Formula, Space group, Case, Functional, Remark, Lowest thermodynamically stable charge state [e]
cubic diamond (carbon), -, Fe interstitial defect, r²SCAN with HSE06 band edges, a lower state may be missing, -2
2H-molybdenum(IV) selenide, -, H interstitial defect, DFT-HSE06, a charge may not be stable; not checked against measurements, -1
m-hafnium(IV) oxide, -, N interstitial defect, r²SCAN with HSE06 band edges, a lower state may be missing; the guest may have taken a host atom's site; a further charge may be stable, -3
alpha-diantimony tritelluride, -, Ru interstitial defect, DD-RSH-CAM, a lower state may be missing; a charge may not be stable; a further charge may be stable; this method missed its lab check, -2
GeSi3, P-4m2, "Cu on Ge's site, an ordered alloy", r²SCAN with HSE06 band edges, a charge may not be stable; this method missed its lab check, -2
α-diarsenic tritelluride, "C2/m, #12", "Sn incorporated on the Te sublattice, 4i site, CN = 3 (As), mean d = 2.80 Å", r²SCAN+rVV10 with HSE06 band edges, a further charge may be stable; a charge may not be stable; this method missed its lab check, -2
Al7 B1 N8, "Cm, #8", "Sb incorporated on the Al sublattice, ordered alloy, Wyckoff position 4b, coordinated by 4 N at an average distance of 1.90 Å", DFT-HSE06, a charge may not be stable; the carriers may be the host's own, -3
rutile SnO2, P42/mnm, La on Sn's site, DFT-HSE06, a lower state may be missing; a further charge may be stable; not checked against measurements, -1
elemental silicon, -, W interstitial defect, r²SCAN with HSE06 band edges, a lower state may be missing, 0.00
Al3 N4 Y1, "Cm, #8", "As incorporated on the N sublattice, ordered compound, not a random alloy, Wyckoff site 2a, 4 × Al at d_avg = 2.02 Å", DD-RSH-CAM, a lower state may be missing; a further charge may be stable, 0.00
alpha-GeTe, R3m, interstitial Cr, DD-RSH-CAM, a lower state may be missing; a further charge may be stable; this method missed its lab check, 0.00
Pb2ZrTiO6, R3m, interstitial As, DFT-HSE06, a lower state may be missing; the guest may have taken a host atom's site; a further charge may be stable; this method missed its lab check, -3